Simulation summary

When ZrSn2O4 in C2/m is calculated with r2SCAN+rVV10, the atomic volume is 16 Å^3/atom. We ran r2SCAN+rVV10 on VAg2As2 in P-4m2 and found that its calculated VBM–CBM gap is 0.0 eV. We ran r2SCAN on Ga2B in P-1 and found that its crystal density is 5.35 g/cm³, its energy relative to competing phases is 79 meV/atom, its cohesive energy is 3.88 eV/atom and its density of states at the Fermi energy is 0.20 per eV per atom. When TiMn3Si8B48 in P1 is calculated with r2SCAN, the E_f is -0.1 eV/atom. When PtWSe4 in P42/mcm is calculated with r2SCAN+rVV10, the calculated VBM–CBM gap is 0.7 eV. We ran r2SCAN+rVV10 on GeV2S5 in P2_1/m and found that its calculated minimum direct band gap is 0.46 eV. When Mn2CoAlC in P4/mmm is calculated with r2SCAN, the E_f is -0.1 eV/atom. We ran r2SCAN on Ba5NiO2 in I4/mmm (remark: the magnetic order is undecided) and found that its magnetic moment per atom is 0.2 Bohr magnetons per atom. When a (10-2) slab of CuNi3O4 in C2/m is calculated with r2SCAN+U, the surface energy σ is 0.9 J m-2. We ran r2SCAN+rVV10 on CoBTe3 in P-3 and found that its atomic volume is 23 Å^3/atom. We ran r2SCAN on a (111) slab of FeGa2Ge in P4_2nm (nonmagnetic calculation) (remark: may be polar) and found that its surface energy σ is 1.0 J m-2. We ran r2SCAN+rVV10 on AgBi2GaO5 in P2_1 and found that its atomic volume is 16 Å^3/atom. We ran r2SCAN on orthorhombic TbVO3 (remark: 4f moments left out) and found that its magnetic moment per atom is 0.4 Bohr magnetons per atom. When Nb4Co2N in Fd-3m is calculated with r2SCAN, the calculated VBM–CBM gap is 0.0 eV. When Ni2WAl in P-1 is calculated with r2SCAN, the atomic volume is 13 Å^3/atom. When SmScRu2Si2 in P-62m is calculated with a learned potential, on a structure that the potential relaxed and DFT didn't, the volume after relaxation with a machine-learning interatomic potential instead of DFT is 16.66 Å^3/atom, the ΔE_f with both energy and relaxation from an ML potential instead of DFT is -0.771 eV/atom and the ML-potential decomposition energy (negative if stable, structure relaxed by the potential and not by DFT) is 98 meV/atom. When WCo2Pt in Fm-3m is calculated with r2SCAN, the maximum local magnetic moment is 1.87 Bohr magnetons, the μ_0M is 0.00 T, the absolute value of the spin polarization at E_F is 0.00 % and the min(E_non-FM) − E_FM is -91 meV per magnetic atom. We ran r2SCAN+rVV10 on the (011) surface of Cu2O(NO3)F in Fdd2 (remark: may be polar) and found that its surface energy σ is 0.4 J m-2. When Na9Ni7Al12O36 in Amm2 is calculated with r2SCAN, the crystal density is 3.80 g/cm³, the energy relative to competing phases is 64 meV/atom and the cohesive energy is 5.17 eV/atom. We ran r2SCAN on CrCoGa in P-3m1 and found that its atomic volume is 13 Å^3/atom. We ran r2SCAN on Ti13Mn5Cu6O4 in C2/m and found that its maximum local magnetic moment is 3.53 Bohr magnetons, its μ_0M is 0.24 T, its absolute value of the spin polarization at E_F is 12 % and its min(E_non-FM) − E_FM is 29 meV per magnetic atom. We ran r2SCAN+rVV10 on Cu2Ge2Te3 in P6_3/mmc and found that its atomic volume is 27 Å^3/atom. When WFe in Pm-3m is calculated with r2SCAN, the modulus of rigidity (G) is 100 GPa and the Young modulus is 264 GPa. We ran r2SCAN+U on Ni2InAlO5 in C2/m and found that its crystal density is 5.90 g/cm³. When Hg3(BH4)2Te2 in C2 is calculated with HSE06 with spin-orbit coupling, the ΔE_g (smallest vertical gap minus band gap, HSE06 with SOC) is 0.00 eV and the HSE06 energy gap without minus with spin-orbit interaction is 0.17 eV. We ran r2SCAN on Cr3Mn3In2 in P4/mmm and found that its atomic volume is 16 Å^3/atom. We ran PBEsol+DMFT at 600 K with J = 0.45 eV and a fixed double counting on Heusler compound Ru2CrSi (j: 0.45, double counting: fixed, bands: pbesol, kelvin: 600) and found that its proportion of states on the magnetic ions at the poorer edge of the DMFT band gap, defined as 0 if the gap is absent or set by a broad band is 0.00 %. When MgFe4Al2Si in P4/mmm is calculated with r2SCAN, the crystal density is 5.31 g/cm³, the energy relative to competing phases is 118 meV/atom, the cohesive energy is 4.15 eV/atom and the density of states at the Fermi energy is 0.25 per eV per atom. When GeMo2O7 in P2_1/c is calculated with r2SCAN+rVV10, the E_f is -2.0 eV/atom. We ran r2SCAN on CaMo in Cmcm and found that its atomic volume is 29 Å^3/atom. When RbBC8 in Pm is calculated with HSE06, the calculated minimum direct band gap is 0.54 eV. We ran r2SCAN on MnCo3Ni4Ge4 in P-3m1 and found that its atomic volume is 12 Å^3/atom.